DFT results

crystal & symmetry & functional & remark & enthalpy of mixing ΔH_mix from the Pc end members HfSnS4 and HfSnSe4 [meV per atom] \\
\hline
triclinic SnHfSe3S & P1 & DFT (LDA) & doubtful: it includes the strain energy of another functional's geometry & 7.701 \\